Computed values

Ni$_{5}$Pt$_{6}$Ga (Immm); r2SCAN; avg. Bader vol. (Ni): 9.9 Å3; avg. Bader vol. (Pt): 16.7 Å3; avg. Bader vol. (Ga): 10.1 Å3
Li$_{2}$Ti$_{2}$O$_{5}$ (lithium dititanate) (C2/m); r2SCAN; calculated direct gap E$_{g}$^dir: 3.81 eV
C$_{7}$H$_{5}$BrN$_{2}$ (P2$_{1}$/c); r²SCAN+rVV10; bromine 4p occupation number per atom: 5.0; centre of gravity of the occupied Br 4p states with respect to the top of the valence band: -2.59 eV
CuSnTeO$_{6}$ (C2/c); r²SCAN shifted to the HSE06 gap; direct absorption edge (α = 1 μm⁻¹): 3.51 eV; calculated E$_{onset}$ − E$_{g}$: 0.16 eV; direct absorption edge (α = 10 μm⁻¹): 3.60 eV; α at 589 nm (direct transitions only): 0.00 per μm; η$_{max}$ of an ideal 0.5 μm thick solar cell (direct transitions only): 1.2 %
La$_{2}$PBr$_{2}$ (P$\bar{3}$m1); r²SCAN+rVV10; daylight transmittance of a 10 nm film: 80 %; spectral width of the indefinite-permittivity range: 1.03 eV; average interband ε₂ between 800 and 2500 nm: 0.46
Pd5Te (C2/m); r2SCAN; ρλ product along the least favorable axis: 15.9 ×10⁻¹⁶ Ω m²
CdFeTeO$_{6}$ (P4$_{2}$nm); r²SCAN+U; total magnetic moment per atom: 0.00 μB/atom
ScPd$_{2}$Sb (Fm$\bar{3}$m); r2SCAN; absorption cross section per particle volume (C$_{abs}$/V) for a small sphere immersed in water, 400 to 700 nm: 18 μm²/μm³; absorption cross section per particle volume (C$_{abs}$/V) for a small sphere immersed in water, 700 to 1350 nm: 3.7 μm²/μm³
Ca2PtZn (P21/m); r2SCAN; Fermi-level DOS including spin-orbit effects: 0.52 per eV per atom; SOC-corrected cohesive energy: 3.39 eV/atom
TaMnFeAl (F$\bar{4}$3m); r2SCAN; ε″ (interband, 3 eV): 17; ε″ (interband, 5 eV): 11
LaMnGa$_{6}$ (P4/mmm); r2SCAN; ε″ (interband, 3 eV): 19; ε″ (interband, 5 eV): 8.4
ScPd$_{4}$Sb (C2/m); r2SCAN; absorption cross section per particle volume (C$_{abs}$/V) for a small sphere immersed in water, 400 to 700 nm: 15 μm²/μm³; absorption cross section per particle volume (C$_{abs}$/V) for a small sphere immersed in water, 700 to 1350 nm: 6.9 μm²/μm³
K$_{2}$Y$_{2}$NpSe$_{6}$ (C2/m); r²SCAN+rVV10; distance to the convex hull: 22 meV/atom; atomisation energy per atom: 4.80 eV/atom; crystallographic density D$_{x}$: 4.70 g/cm³; formation energy per atom including spin-orbit coupling: -1.920 eV/atom
Sr2La2Cu3FeO10 (Pbam); r²SCAN+U; Cu–O nearest-neighbor distance: 1.84 Å; Fe–O nearest-neighbor distance: 1.95 Å; La–O nearest-neighbor distance: 2.51 Å; Sr–O nearest-neighbor distance: 2.59 Å
CeDyS3 (Pnma); r2SCAN; cerium 5d occupation number per atom: 1.8; cerium 4f occupation number per atom: 1.2; centre of gravity of the occupied Ce 4f states with respect to the top of the valence band: -0.36 eV; dysprosium 5d occupation number per atom: 1.8; sulfur 3p occupation number per atom: 4.7; centre of gravity of the occupied S 3p states with respect to the top of the valence band: -3.13 eV
YNi$_{2}$Ga$_{3}$ (P6/mmm); r2SCAN; ε″ (interband, 3 eV): 13; ε″ (interband, 5 eV): 10